formula	case	functional	remark	shortest bond from adsorbate N to surface Mo [Å]
pyridine adsorbed on bare β-Mo2N(001)	coverage 0.69 per nm², intact	vdW-DF2	the surface is metastable, as it has a lower form	2.18